With PBE, we obtain for a nanosheet of Ti3Se5S (under an in-plane biaxial strain of +0.5%) a work function Φ of 5.38 eV.